Computed values

Within r²SCAN, a Te-on-Ta substitution in Ba2LaTaO6 (space group No. 148) (site fraction 1/4) (remark: doubtful) is found to have a net μ_spin per cell of 0.926 μB.
Within r²SCAN+rVV10, a Be-on-Si substitution in ZrSiO4 (space group No. 141) (12.5% Be substitution) is found to have a net μ_spin per cell of 2 μB and a largest atomic spin magnetic moment of 0.337 μB.
Within GGA-PBEsol, a neutral vacant La site (site 1 of 2) in La3FeAl2O9 (space group No. 164) (periodic cell with 45 atoms) is found to have a net μ_spin per cell of 6 μB and a largest atomic spin magnetic moment of 1.593 μB.
Sb substituting for Zn in Ba2ZnO2Cl2 (space group C2/m) (1 in 6) was studied in r²SCAN, where its net μ_spin per cell equals 1 μB and its largest atomic spin magnetic moment equals 0.125 μB.
Zr substituting for Sc in ScBr2I (space group C2/m) (1 in 8) was studied in optB86b-vdW, where its net μ_spin per cell equals 0.999 μB and its largest atomic spin magnetic moment equals 0.469 μB.
Within rSCAN, neutral H at an interstitial site in Cs2IrPdO6 (space group No. 164) (periodic cell with 30 atoms) (remark: not the ground state) is found to have a net μ_spin per cell of 8 μB and a largest atomic spin magnetic moment of 1.454 μB.
The neutral Sb self-interstitial in CsKAgSb (space group No. 11) (periodic cell with 32 atoms) was studied in r²SCAN, where its net μ_spin per cell equals 1 μB and its largest atomic spin magnetic moment equals 0.202 μB.
A Pb-on-Tl substitution in Fr2TlRhF6 (space group No. 225) (site fraction 1/4) was studied in vdW-DF2, where its net μ_spin per cell equals 0.999 μB and its largest atomic spin magnetic moment equals 0.256 μB.